- 3C-silicon carbide (F-43m, cubic), Cu on the Si site (CuSi), charge -1, 2 unpaired electrons: DFT-HSE06 (remark: rough, as its electronic state depends on the k-points) Cu–C interatomic distance (3 closest C neighbours) 2.01 angstrom, k_stretch(Cu–C) for the 3 nearest C atoms 4.5 eV/Å², separation between copper and its 4th closest neighboring carbon atom 2.02 angstrom, Cu–C stretching force constant for the 4th nearest C atom 5.7 eV/Å²